First-principles data

1. rhombohedral Co3Sn2 (space group No. 166), neutral Sn-site vacancy (V(Sn)) (6-fold site), 30 atoms/cell: SOGGA mean density of states in a window of roughly ±0.4 eV centred on EF 1.388 states/eV per atom, near-EF spin polarization -55.64 %, total magnetic moment per cell 18.35 μ_B, max. atomic spin moment ms 1.252 μ_B
2. tetragonal Cu8In (space group No. 139): DFT (r2SCAN) ΔHf 0.02 eV/atom
3. cubic Ti2Ru6C (space group No. 225): DFT (r2SCAN) crystallographic density Dx 9.927 g cm⁻³, average nearest-neighbor distance 2.190 Å, a 7.818 Å, mean nearest-neighbour (NN) distance of titanium for a coordination number of 12 2.765 Å
4. rhombohedral Hg2NiTeO6 (space group No. 148), neutral Te-on-Hg antisite defect (Te(Hg)), 40 atoms/cell: B3LYP (remark: not the ground state) theoretical E_LUMO − E_HOMO 1.508 eV, total magnetic moment per cell 8 μ_B, max. atomic spin moment ms 1.728 μ_B
5. Hf3Si2 (space group P4/mbm): BEEF-vdW (remark: doubtful: it includes the strain energy of another functional's geometry) ΔHf -0.79 eV/atom
6. orthorhombic YAu3 (space group No. 59), Zn-for-Au substitution (Zn(Au)) (site 1 of 2), 1/24 substitution: DFT (PBEsol) mean density of states in a window of roughly ±0.4 eV centred on EF 0.351 states/eV per atom
7. cubic CaLaZnIn (space group No. 216), (110) slab, film thickness 10.7 Å: hybrid DFT (HSE06) vacuum work function 3.36 eV
8. tetragonal Ti5Ru4Pd (space group No. 123): PET-OMat-S (machine-learned potential) C44 77.88 GPa, Poisson's ratio from the Hill-averaged bulk and shear moduli 0.318, longitudinal sound velocity vl (polycrystalline) 5.930 km s⁻¹, S-wave velocity of the polycrystalline material 3.062 km s⁻¹, Debye temperature from elastic constants 415.0 K
9. tetragonal SnSi9 (space group No. 82): M11 theoretical largest energy gap near the Fermi level 5.395 eV, theoretical E_LUMO − E_HOMO 5.395 eV
10. HfZrNb2Si2 (space group I4mm), Al substituting for Si (next to 4 Hf, 4 Nb and 1 Zr), 1 in 10: DFT (PBEsol) substitutional energy 1.52 eV
11. Y2Rh2In (space group Immm): hybrid DFT (HSE06) mean density of states in a window of roughly ±0.2 eV centred on EF 0.498 states/eV per atom
12. tetragonal Zr4PtAg (space group No. 123), (101) slab, film thickness 9.5 Å: DFT (PBEsol) vacuum work function 3.30 eV